dimerized Si(100) (2×1) with a single Br chemisorbed on every dimer atom, one impact of a neutral 5 eV F atom, θ = 0°, impact point 0.1 Å from the uppermost Si atom, impact parameter 0.77 Å to an Br at +2.1 Å and 0.10 Å to an Si at 0 Å relative to the top, T_s = 0 K by r2SCAN molecular dynamics (remark: not checked against measurements; one trajectory, not a mean) => outgoing kinetic energy of the scattered fluorine projectile 2.42 eV, E_f/E_i of the scattered F 48.4 %, outgoing angle of the reflected fluorine atom with respect to the surface normal 57 deg, angle between the incident and final velocities of the scattered F 123 deg